- Ba2Ca3Pt2 in C2/m: DFT (r2SCAN) unscreened plasma energy of the conduction electrons 2.16 eV, smallest principal Drude plasma energy ħω_p 2.07 eV, energy of the lowest plasmon mode 8.46 eV, negative of the ratio of the real to the imaginary part of the permittivity at 633 nm 0.53, solar absorptivity of the opaque material 45 %, VLT (10 nm film) 47 %
- C12H24CuN10O8 in P-1: r2SCAN+rVV10 principal component of the electric field gradient at the copper site -15.1 ×10²¹ V/m², EFG asymmetry parameter η at the Cu site 0.10, abs(CQ) for Cu 80.5 MHz, maximum copper nuclear quadrupole resonance (NQR) frequency 40.3 MHz